Simulation summary

compound & case & method & remark & segregation energy from a substitutional site in bulk Al3Sc (negative if bound) (most stable site) [eV] \\
\hline
Ru on Al sites at the coincidence-matched interface of bilayer graphene with Al3Sc(111) & one solute atom per 0.87 nm², matched at 3:16 surface cells, rotated by 30°, graphene strained by 1.8% and 1.8% & r2SCAN+rVV10 & not checked against measurements; an idealized interface, with no sites tried inside the graphene; a lower, rearranged form isn't counted & 0.41 \\